Computed values

LiV2O4 (Fd-3m), element: Li by r2SCAN meta-GGA -> mean binding energy of Li in the voids 2.06 eV per atom, mean voltage on filling with Li 2.06 V, swelling on filling with Li 0.6 %, energy above rivals once filled with Li 38 meV per atom, largest strain on filling it with Li 0.2 %
Gd$_{2}$CrO$_{6}$ (I-42m) by r2SCAN meta-GGA -> mean binding energy of Li in the voids 2.52 eV per atom, swelling on filling with Li 7.7 %, mean voltage on filling with Li 2.52 V, energy above rivals once filled with Li 65 meV per atom, mean voltage of filling it with Li 2.52 V
MnF$_{4}$ (Pna2$_{1}$), element: Li by r2SCAN+U -> mean binding energy of Li in the voids 5.50 eV per atom, mean voltage on filling with Li 5.50 V, swelling on filling with Li 13.9 %, Li atoms taken up per formula unit 1, energy above rivals once filled with Li -12 meV per atom
CaMoO$_{3}$ (P-1), element: Li by r2SCAN+U -> mean binding energy of Li in the voids 1.71 eV per atom, mean voltage on filling with Li 1.71 V, swelling on filling with Li 2.2 %, energy above rivals once filled with Li 50 meV per atom, largest strain on filling it with Li 4.4 %
FeF$_{4}$ (P2$_{1}$/c), element: Li by r2SCAN meta-GGA -> mean binding energy of Li in the voids 5.86 eV per atom, mean voltage on filling with Li 5.86 V, swelling on filling with Li 4.3 %, Li atoms taken up per formula unit 1, energy above rivals once filled with Li 1 meV per atom
MgCr$_{2}$O$_{7}$ (C2), element: Li by r2SCAN+U -> mean binding energy of Li in the voids 3.29 eV per atom, mean voltage on filling with Li 3.29 V, swelling on filling with Li -1.7 %, energy above rivals once filled with Li 92 meV per atom
LiTi$_{2}$V$_{2}$O$_{6}$ (C2), element: Li by r2SCAN meta-GGA -> mean binding energy of Li in the voids 1.20 eV per atom, mean voltage on filling with Li 1.20 V, swelling on filling with Li 2.0 %, energy above rivals once filled with Li 18 meV per atom, largest strain on filling it with Li 3.0 %